ordered HfS0.25Se0.25Te1.5 (Pm), neutral Hf self-interstitial, 24-atom simulation cell by rVV10 -> density of electronic states g(E) within roughly 0.4 eV on either side of the Fermi level 0.538 states/eV per atom